Compound & Case & Theory & Remark & r(Si-O) [angstrom] & r(Si-C) [angstrom] & Si–Si bond distance to the substrate surface [angstrom] & Height z (z = 0 at the top heavy atom of the adsorbate-free surface) [angstrom] \\
\hline
hydrogen-passivated Si(100)-2×1 surface with a single H on every dimer atom & Si atom (in C8H11O2Si; bonded to 2 O and C, and to Si of the surface) of the adsorbed product of the step Si-H* + SiPh(OMe)3 → Si-SiPh(OMe)2* + MeOH, adsorbate coverage of 0.85 per nm² & r2SCAN+rVV10 & the product may have lower forms & 1.64 & 1.86 & 2.35 & 2.2 \\